- monoclinic Ca1 Cu1 F1 O4 V1 [C2/c]: r2SCAN E_f -2.53 eV atom⁻¹
- trigonal O1 Zr2 [P-3m1]: r2SCAN density ρ 6.82 g/cm³, energy of cohesion 6.64 eV atom⁻¹, electronic density of states at the Fermi level N(EF) 0.28 per eV per atom
- MgIn4Sn [P-6m2]: r2SCAN+rVV10 net magnetic moment μ 0.00 μB per atom
- monoclinic Ba6 Ge1 O2 [C2/m]: r2SCAN+rVV10 surface energy of the most stable facet and termination 0.28 J/m^2, work function Φ for the most stable facet and termination 2.75 eV
- Ba2Be2HfO6 [C2/m]: r2SCAN density ρ 6.41 g/cm³, energy of cohesion 6.42 eV atom⁻¹
- monoclinic B2 Be2 N5 P1 [C2], (011)-oriented surface: r2SCAN (remark: may be polar) specific surface energy 2.64 J/m^2
- RbNaCu2O4 [Pnma]: r2SCAN density ρ 3.84 g/cm³, decomposition energy ΔEd (compound minus competing phases) 38 meV per atom, energy of cohesion 3.73 eV atom⁻¹
- orthorhombic N20 Ti19 [Pmmm]: r2SCAN E_f -1.87 eV atom⁻¹